the gas-phase ligand exchange Si(CH3)3(N(CH3)2) + AlCl3 → SiCl(CH3)3 + Al(N(CH3)2)Cl2; ωB97X-D3(BJ); entropy of activation at 298 K with respect to the free reactants (singlet channel, 1 bar standard state) -206.9 J/(mol K); ZPE contribution to ΔH‡ relative to the separated reactants on the singlet surface 9.0 kJ mol⁻¹